DFT results

transition-state theory on ωB97M-V//r²SCAN+rVV10 gives tetrakis(dimethylamido)hafnium adsorbed on a full inhibitor layer of p-toluidine (bound by toluidine + OH* → C7H8N* + H2O; 4.2 per nm²) on a-HfO2 with a surface OH coverage of 6.7 per nm² (cell footprint 1.19 nm²) (remark: not checked against measurements; one patch of a glass that a learned potential made; with estimated vibrations) a log10 of the molecular desorption rate constant in s⁻¹ at 150 °C of 11.3 and a log10 of the molecular desorption rate constant in s⁻¹ at 250 °C of 12.8.

transition-state theory on rev-vdW-DF2//r²SCAN+rVV10 predicts that the reaction [C4H9S]* + InCp → C5H5* + [C4H9S]In (InCp = (cyclopentadienyl)indium) at a full inhibitor layer of butanethiol (bound by BuSH → C4H9S* + ½ H2; 5.9 per nm²), less one molecule per cell, on pristine Mo(110) (supercell area 1.54 nm², p_gas = 10 Pa) (remark: not checked against measurements; from a constrained structure, not a true saddle; with estimated vibrations) has a log10(k/s⁻¹) from the adsorbed state at 250 °C of 7.9.

transition-state theory on optB88-vdW//r²SCAN+rVV10 gives hydridodimethylaluminium adsorbed on a full inhibitor layer of butanethiol (bound by BuSH → C4H9S* + ½ H2; 5.6 per nm²) on clean TiN (100) facet (supercell area 1.78 nm², p_gas = 10 Pa) (remark: not checked against measurements; its electronic state is in doubt; the reference layer relaxed to a lower form; with estimated vibrations) a log10 of the equilibrium fractional coverage by the intact molecule at 250 °C, ignoring reactions of -8.2.

transition-state theory on optB88-vdW//r²SCAN+rVV10 gives the reaction Ru(tmm)(CO)3 → C7H5O3Ru* + H* (by C-H scission; Ru(tmm)(CO)3 = tricarbonyl(trimethylenemethane)ruthenium) at a full inhibitor layer of acetone (bound by acetone → C3H5O* + ½ H2; 4.4 per nm²), less one molecule per cell, on pristine Ru(0001) (supercell area 1.57 nm², p_gas = 10 Pa) (remark: not checked against measurements; a lower path may exist; an unconfirmed saddle; no path to this product was searched; the inhibitors move aside, over an unknown barrier; with estimated vibrations) a log10 of the net turnover frequency in s⁻¹ at 150 °C, neglecting competing reactions of -0.8, a log10 of the net turnover frequency in s⁻¹ at 250 °C, neglecting competing reactions of -0.9 and a log10 of the net turnover frequency in s⁻¹ at 350 °C, neglecting competing reactions of -0.9.

transition-state theory on rev-vdW-DF2//r²SCAN+rVV10 gives 3-hexyne adsorbed on disordered RuO2 adlayer on Ru(0001) with surface OH coverage of 3.8 per nm² (model of native RuOx on Ru) (supercell area 1.57 nm², p_gas = 10 Pa) (remark: not checked against measurements; its electronic state is in doubt; one patch of a glass that a learned potential made) a log10 of the equilibrium fractional coverage by the intact molecule at 250 °C, ignoring reactions of -5.7.

transition-state theory on r²SCAN+rVV10 predicts that the reaction HfCp(NMe2)3 → C11H22HfN3* + H* (by C-H scission; HfCp(NMe2)3 = (cyclopentadienyl)tris(dimethylamido)hafnium) at a full inhibitor layer of (dimethylamino)dimethyl(octyl)silane (bound by SiMe2(nOct)(NMe2) → SiC12H28N* + ½ H2; 1.3 per nm²) on pristine Cu(111) (supercell area 1.48 nm², p_gas = 10 Pa) (remark: not checked against measurements; a product has no bond to the surface, and might desorb; assumes that the H is carried off; the inhibitors move aside, over an unknown barrier; with estimated vibrations) has a log10 of the net turnover frequency in s⁻¹ at 150 °C, neglecting competing reactions of -9.5, a log10 of the net turnover frequency in s⁻¹ at 250 °C, neglecting competing reactions of -8.2 and a log10 of the net turnover frequency in s⁻¹ at 350 °C, neglecting competing reactions of -7.3.

optB88-vdW//r²SCAN+rVV10 gives the reaction O-[C3H9Si]* + Si(OH)(OtBu)3 → O-Si(OtBu)3* + [C3H9Si]OH (Si(OH)(OtBu)3 = tris(tert-butoxy)(hydroxy)silane) at a full inhibitor layer of (dimethylamino)trimethylsilane (bound by SiMe3(NMe2) + H* → SiC3H9* + C2H7N; 2.8 per nm²) on a-SiO2 with a surface OH coverage of 4.1 per nm² (cell footprint 1.45 nm²) (remark: not checked against measurements; from a constrained structure, not a true saddle; one patch of a glass that a learned potential made; the slab has a lower form) an energy of the transition state with respect to the separated reactants of 2.47 eV and an E_a from the adsorbed state of 3.51 eV.

optB88-vdW//r²SCAN+rVV10 predicts that the reaction N-H* + RuO4 → N-RuO3(OH)* on β-Si3N4(0001) covered with Cl (6.0 nm⁻²) and NH (6.0 nm⁻²) (cell footprint 1.50 nm²) (remark: r2SCAN+rVV10 missed its lab check on barriers) has an E_a from the adsorbed state of 2.98 eV and an energy of the transition state with respect to the separated reactants of 2.66 eV.

optB88-vdW//r²SCAN+rVV10 gives tris(cyclopentadienyl)lanthanum adsorbed on a full inhibitor layer of aniline (bound by aniline → C6H6N* + ½ H2; 2.7 per nm²), less one molecule per cell, on bare W(110) (1.48 nm² cell) (remark: not checked against measurements) an adsorption energy for molecular (undissociated) adsorption, negative if favourable of -1.59 eV.

optB88-vdW//r²SCAN+rVV10 gives the reaction Ru(chd)(CO)3 → RuC9H8O3* (in which its C bonds to the surface's N; Ru(chd)(CO)3 = tricarbonyl(1,3-cyclohexadiene)ruthenium) on uncovered cubic TaN(100) in a distorted form (cell footprint 1.54 nm²) (remark: r2SCAN+rVV10 missed its lab check on barriers; a structure isn't fully relaxed; its electronic state is in doubt; the ideal slab's distortion is peculiar to this cell) an E_a from the adsorbed state of 1.19 eV and an energy of the transition state with respect to the separated reactants of -1.71 eV.

ωB97M-V//r²SCAN+rVV10 predicts that HfCl4 adsorbed on a full inhibitor layer of butanethiol (bound by BuSH + NH2* → C4H9S* + NH3; 3.4 per nm²) on Si(100)-(2×1), with one NH2 and one H on each dimer, and every NH2 on the same side of the row (1.18 nm² cell) (remark: not checked against measurements) has an adsorption energy for molecular (undissociated) adsorption, negative if favourable of -0.98 eV.

r²SCAN+rVV10 predicts that H2 adsorbed on a full inhibitor layer of (dimethylamino)dimethyl(octyl)silane (bound by SiMe2(nOct)(NMe2) + H* → SiC10H23* + C2H7N; 2.7 per nm²) on a-Al2O3 with a surface OH coverage of 7.2 per nm² (cell footprint 1.11 nm²) (remark: this method missed its lab check on layers' densities and losses; includes a surface proton's move; one patch of a glass that a learned potential made; the slab has a lower form) has an adsorption energy for molecular (undissociated) adsorption, negative if favourable of -0.16 eV.